DFT results

According to r2SCAN on HSE06 geometries, O on P's site in zinc-blende InP (space group F-43m) (charge 0, spin 1/2, about Td symmetry, nucleus: P with 4 In at 2.56 Å, 7.23 Å from the atom with the most spin, mean of 12 alike, the higher in isotropic coupling's size of 2 such) (remark: the isotropic part lacks core polarization) has an isotropic ³¹P hyperfine coupling constant of 3.30 MHz and an anisotropic part of the ³¹P hyperfine tensor, (A∥ − a_iso)/2 of 0.44 MHz.